Simulation summary

HSE06 gives CaPb2O5 (P-1) a calculated VBM–CBM gap of 1.53 eV.
LDA predicts that PbAs4Se7 (P-3m1) has a calculated VBM–CBM gap of 0.30 eV.